| Crystal | System | Theory | Remark | Upper edge of the ALD window within the scanned range of 50 to 400 °C [°C] |
|---|---|---|---|---|
| thermal ALD of Rh on Rh(111) from Rh(CH2CHCH2)3, then O2, then CH3OH | doses: 10 Pa for 2 s then 100 Pa for 10 s then 100 Pa for 10 s, with 5 s purges | a mean-field microkinetic model on optB88-vdW//rev-vdW-DF2 (worse than guessing on published processes) | this model missed its lab check; depends on steps whose barriers are unknown; the model has no sink for the precursor's carbon, so any that stays limits growth; no sign that the precursor is stable | 400 |
| thermal ALD of Ir on Ir(111) from Ir(MeCp)(cod), then H2O2 | doses: 10 Pa for 2 s then 100 Pa for 10 s, with 5 s purges, cod: 1,5-cyclooctadiene | a mean-field microkinetic model on r2SCAN+rVV10//rev-vdW-DF2 (worse than guessing on published processes) | this model missed its lab check; the model has no sink for the precursor's carbon, so any that stays limits growth; no sign that the precursor is stable | 400 |
| Mo-on-Mo(110) thermal ALD (Mo(C5H5)2H2 → O2 → NH3) | doses: 10 Pa for 2 s then 100 Pa for 10 s then 100 Pa for 10 s, with 5 s purges | a mean-field microkinetic model on RPBE//rev-vdW-DF2 (worse than guessing on published processes) | this model missed its lab check; the model has no sink for the precursor's carbon, so any that stays limits growth; no sign that the precursor is stable; saturation is unsure, as dense layers rebuild the surface | 400 |
| thermal ALD of Ru on Ru(0001) from RuF5, then HI, then H2 | doses: 10 Pa for 2 s then 100 Pa for 10 s then 100 Pa for 10 s, with 5 s purges | a mean-field microkinetic model on rev-vdW-DF2 (worse than guessing on published processes) | this model missed its lab check; by-products leave only because the model's crowding weakens their binding; the window has gaps | 400 |